cubic BaKO6WY in F-43m, No. 216; PET-OMAD-S (machine-learned potential); min. optical phonon freq. at Γ (imag. as negative): 43.67 1/cm
Cr3SnGe2 in P6/mmm; HSE12s; min. optical phonon freq. at Γ (imag. as negative): 97.00 1/cm
NbSn3S8 in P-3m1, at 0.5 GPa; r2SCAN+D3(BJ); min. optical phonon freq. at Γ (imag. as negative): -71.64 1/cm
InSb-IV in Cmcm, +2.4% uniaxial strain along [001]; DFT (PBEsol); min. optical phonon freq. at Γ (imag. as negative): 15.39 1/cm
orthorhombic BiK2Li4Sb in Pmm2, No. 25, ε = -2.25% along [001], all other strain components zero; DFT (r2SCAN); min. optical phonon freq. at Γ (imag. as negative): 65.30 1/cm
CBrN in Pmmn, at 8 GPa; r2SCAN+D3(BJ); min. optical phonon freq. at Γ (imag. as negative): 92.40 1/cm
tetragonal CuInO3SSr2 in P4/nmm, No. 129, +0.8% (001) biaxial strain; hybrid DFT (HSE06); min. optical phonon freq. at Γ (imag. as negative): -62.31 1/cm
orthorhombic AlAsGaSb in Pmc21, No. 26, -0.5% (100) biaxial strain; hybrid DFT (HSE06); min. optical phonon freq. at Γ (imag. as negative): 53.14 1/cm